DFT results

## monoclinic La6Rh10Pt2Ga3As9 (space group C2, No. 5), dopant pair: middle
PET-MAD-S 1.6 (machine-learned potential) results
remark: doubtful: the cells may differ in a second way, such as a distortion that only some of them made, so their differences needn't come from the stated change
pair interaction energy (negative = attractive): -0.064 eV

## hexagonal NbW3CN3 (space group P-6m2, No. 187), tungsten-site antimony (Sb_W), sublattice concentration 1/9
PBEsol results
ΔE_sub: 4.5 eV

## tetragonal W2SO5 (space group P4mm, No. 99)
PBEsol results
cell volume per atom: 18 Å³ per atom

## VPd7 (space group I4/mmm), (100) surface, 9.7 Å film
r²SCAN+rVV10 results
remark: doubtful
net spin moment: 0.1 μ_B/atom

## rhombohedral Fe2O3 (space group R-3c, No. 167), iron-site germanium (Ge_Fe), sublattice concentration 1/16
HSE06 results
net spin magnetic moment per cell: 70 μB
largest atomic spin magnetic moment: 4.143 μB

## Au2Sb (space group P63/mmc), (11-20) surface, 8.3 Å film
r2SCAN results
work function Φ: 4.7 eV

## RbCuTe3 (space group C2/c), (001) surface, 15.4 Å film
PBEsol results
surface energy: 0.3 J/m^2

## monoclinic InGa5As3Sb3 (space group Cm, No. 8), gallium-site mercury (Hg_Ga) (site 4 of 5), 20% Hg-doped
r²SCAN+D3(BJ)-ATM+SOC results
calculated ε(lowest unoccupied) − ε(highest occupied): 0.000 eV

## rhombohedral B12SbP (space group R3m, No. 160)
PBEsol results
longitudinal sound velocity v_l (polycrystalline): 10.56 km/s
transverse sound velocity v_t of the polycrystalline aggregate: 6.684 km/s
Debye temperature from elastic constants: 1035 K

## hexagonal Zr6MnIn2 (space group P-62m, No. 189), neutral indium-site vacancy (V_In), 27-site supercell, all Δμ = 0 relative to the elemental phases
MACE-MPA-0 (machine-learned potential) results
formation energy: 2.5 eV

## monoclinic Li10ZnAgCu2 (space group C2, No. 5)
r²SCAN+D3(BJ) results
cell volume per atom: 15 Å³ per atom

## PdNi5 (space group P-3m1), (10-10) surface, 8.8 Å film
vdW-DF2 results
net spin moment: 0.6 μ_B/atom